r2SCAN+rVV10 predicts that a substitutional Al impurity at the Sn site in SnSbAs₂ (space group R3m) (1 in 7) has a density of states within about 0.4 eV of the Fermi level of 0.362 states/eV per atom.